First-principles data

compound; space group; system; method; remark; phononic thermal conductivity k_ph at 200 K [W/m-K]; phononic thermal conductivity k_ph at 400 K [W/m-K]; phononic thermal conductivity k_ph at 600 K [W/m-K]
wurtzite GaN; P63mc; interstitial Na, charge +1, no free-carrier scattering, 1e20 defects/cm³, averaged over directions; PBEsol (partly with r2SCAN force constants) + T-matrix and Boltzmann transport; "the same calculation in r2SCAN missed its lab check on dopants that give free carriers; the defect's scattering is probably a little low"; 219; 99.3; 66.5
α-Ga2O3; R-3c; Mn_Ga center, charge +1, 3 unpaired electrons, no free-carrier scattering, 1e20 defects/cm³, averaged over directions; r2SCAN + T-matrix and Boltzmann transport; "this method missed its lab check on dopants that give free carriers; the defect's scattering is probably a little low; leaves out scattering by the defect's spin or reorientation"; 26.6; 11.4; 7.41